First-principles data

compound & space group & system & method & remark & result \\
\hline
YCu₃Zn₂ & Cmmm, No. 65 & - & PET-MAD-S 1.6 (machine-learned potential) & - & ΔHf -0.30 eV per atom \\
Ba₂Rh₂Si₃Ge₃ & C2, No. 5 & uniaxial strain ε = -2.25% along [001] & PBEsol & - & density of states within about 0.2 eV of the Fermi energy 0.416 states/eV per atom; strain-induced change in total energy 4.062 meV atom⁻¹; σ (uniaxial, tension positive) -2.885 GPa \\
LiTaPtZn & F4̄3m, No. 216 & - & LDA & - & theoretical minimum direct band gap 1.198 eV \\
Ra₂ZnWO₆ & Fm3̄m, No. 225 & - & PBEsol & - & lowest ω_opt(Γ) (< 0 if imaginary) 97.46 cm^-1 \\
Li₃TeH & Pm3̄m, No. 221 & - & r2SCAN & without LO-TO splitting & highest optical phonon frequency at Γ 738 cm^-1 \\
MgYZn2Al & I-4m2 & - & PBEsol & - & ΔHf -0.31 eV per atom \\
Sr₂AlO₄ & I4/mmm, No. 139 & - & PBEsol & - & theoretical band-gap energy 0.00 eV \\
ordered Ta₀.₅Nb₀.₅W & C2/m, No. 12 & - & HSE06 & - & ΔHf -0.04 eV per atom \\